Simulation summary

| compound | case | functional | remark | result |
|---|---|---|---|---|
| the aqueous cleavage of the Sn-O bond of Sn(OH)3-OSn(OH)2CH3 (a cluster model of a tin-oxo resist) by acid hydrolysis with H3O⁺ | 3 further explicit waters, etchant at 1 mol/L, hydrolysis | r²SCAN-D4/SMD//B3LYP-D4 | this method missed its lab check; includes the metal's uptake of water; the metal may hold too few waters; forms with a further bridge, which can be much lower, were left out | G(reactant complex) − G(separated reactants) at 25 °C -70.6 kJ mol⁻¹; ΔGTS relative to the free reactants for Sn–O bond scission at 25 °C -39.0 kJ mol⁻¹; ΔG of the product complex vs. separated reactants (25 °C) -59.3 kJ mol⁻¹ |
| aqueous oxidation of the Si-As bond of SiF3-AsH2 (a cluster model of arsenic-doped silicon) by H2O2 | 3 further explicit waters, etchant at 1 mol/L, multistep oxidation | PBE0-D3(BJ)/SMD//B3LYP-D4 | this method missed its lab check | G(reactant complex) − G(separated reactants) at 25 °C 36.7 kJ mol⁻¹; Gibbs energy of activation for TS1 measured from the separated reactants (Si-O formation and H transfer, 25 °C) 38.1 kJ mol⁻¹; free energy ΔG of the reaction intermediate referenced to infinitely separated reactants (adduct, 25 °C) 31.9 kJ mol⁻¹; relative free energy ΔG of transition state 2 (H transfer accompanying As–O formation and rupture of Si–As and O–O) at 25 °C with the separated reactants taken as zero 56.0 kJ mol⁻¹; ΔG of the product complex vs. separated reactants (25 °C) -363.7 kJ mol⁻¹ |
| aqueous oxidation of the Si-H bond of SiH(NH2)2-H (a cluster model of hydrogen-rich nitride or polysilazane) by HO2⁻ | 3 further explicit waters, etchant at 1 mol/L, multistep oxidation | r²SCAN-D4/SMD//B3LYP-D4 | this method missed its lab check | G(reactant complex) − G(separated reactants) at 25 °C 9.5 kJ mol⁻¹; Gibbs energy of activation for TS1 measured from the separated reactants (Si-O formation and H transfer, 25 °C) 30.4 kJ mol⁻¹; Gibbs free energy at 25 °C of adduct intermediate Int1 referenced to the infinitely separated reactants 11.5 kJ mol⁻¹; free energy of the hydrogen-transfer transition state TS2 with respect to the isolated reactants at 25 °C 16.1 kJ mol⁻¹; relative Gibbs energy of the adduct INT2 (25 °C, separated reactants as zero) -11.2 kJ mol⁻¹; ΔG‡(TS3) relative to separated reactants (Si–O formation + 2 H transfers, 25 °C) 44.4 kJ mol⁻¹ |
| Ge–Ge bond breaking in Ge(OGeH3)3–GeH3 by HF2⁻ in aqueous medium, a molecular model of germanium covered by its native oxide | 3 further explicit waters, etchant at 1 mol/L, associative path | ωB97M-V/C-PCM//B3LYP-D4 | this method missed its lab check | G(reactant complex) − G(separated reactants) at 25 °C 32.8 kJ mol⁻¹; ΔG_TS1 relative to the sum of the isolated reactants (Ge–F bond making, T = 25 °C) 58.7 kJ mol⁻¹; Gibbs free energy at 25 °C of adduct intermediate Int1 referenced to the infinitely separated reactants 26.7 kJ mol⁻¹; relative Gibbs energy ΔG of INT2 (bond cleaved, incoming group bound to the central atom, 25 °C, separated reactants as zero) 131.9 kJ mol⁻¹; free energy of the H-transfer transition state TS3 relative to the isolated reactants at 25 °C 133.6 kJ mol⁻¹; ΔG of the product complex vs. separated reactants (25 °C) -12.5 kJ mol⁻¹ |